Computed values

r2SCAN on r2SCAN+rVV10 geometries run on surface-hydroxylated m-HfO2(-111) (2.3 OH_t and 2.3 OH_br per nm²), surface Hf atom (bonded to 6 O, and to Cl of the adsorbate; 1.8 Å below the adsorbate-free surface's top heavy atom; one of 2 alike) beside intact adsorbed GaCl3, coverage 0.76 × 10¹⁴ cm⁻² finished: Bader charge of Hf (ground state) = 2.64 e, Bader charge of Hf (with the core hole, counting its charge) = 2.77 e, range of the initial-state Hf 4f7/2 shifts over the like atoms (highest less lowest) = 0.10 eV
DFT (r2SCAN) run on zircon-type hafnium orthosilicate, (V_O + Y_Hf) complex, charge +1, atom: Hf with 7 O at 2.05 to 2.38 Å, 2.4 Å from the defect finished: Bader charge of Hf (ground state) = 2.72 e, change in the Bader charge of Hf (from the perfect crystal) = -0.02 e